Task: estimate the r2SCAN meta-GGA result for a missing O atom adjacent to a missing O atom in cubic Y2O3 (remark: at or just beyond a band edge in HSE06).
Answer: (1-/3-) CTL above the VBM 4.89 eV

Q: What does r²SCAN+rVV10 with HSE06 band edges give for N incorporated on the Se sublattice in triclinic Tl2GeSe3 (P-1) (site 2i at 0.22 0.97 0.49, in the growth that favours it most) (remark: further charges may be stable)?
A: The charge-state 0 formation energy (E_F at the VB maximum) is 3.02 eV and the charge-state -1 formation energy (E_F at the VB maximum) is 3.11 eV.

Task: estimate the HSE06 hybrid DFT result for H hopping between interstitial positions in hexagonal AlN (P6_3mc) (wurtzite, +1 charge state).
Answer: (0 0 1) in-plane migration barrier 0.94 eV

Q: What does r2SCAN meta-GGA give for a single rhodium impurity atom in cubic V3Ni (Pm-3n) (remark: it replaces Ni)?
A: The enthalpy of dissolution per solute atom at saturation is 0.14 eV and the volume change ΔV is 3.7 Å³ per solute atom.

Task: estimate the r²SCAN+U result for a random solid solution of Ni0.7Mg0.3Au2F8 (P2_1/c).
Answer: energy of mixing 0.1 meV atom⁻¹, interaction parameter Ω 0.003 eV per shared site, ρ_calc 6.48 g/cm³ and relative volume deviation from Vegard's law 0.0 %

Task: estimate the r2SCAN meta-GGA result for a single copper impurity atom in monoclinic Pd7Se2 (P2_1/c) (remark: it replaces Pd; with a chemical potential of -0.02 eV for the replaced atom).
Answer: solution energy relative to the elemental solute 0.21 eV

Task: estimate the r2SCAN meta-GGA result for the (10-11) surface of AlB2-type MgB2 (P6/mmm) (ending in B over Mg).
Answer: half the trace of the surface stress tensor (tensile positive) 0.7 N/m

Task: estimate the r2SCAN meta-GGA result for the (210) surface of Sc5Ir4Si10 (P4/mbm) (ending in half a plane of Si over ScIr (out of ScIr2), Si, ScSi, ScSi, half a plane of Si and Si and, on the other side, ending in half a plane of Si over Ir (out of ScIr2), Si, ScSi, ScSi, half a plane of Si and Si).
Answer: averaged surface energy E_surf 1.76 J/m2 and mean surface stress (f_xx + f_yy)/2 (tension positive) 1.4 N/m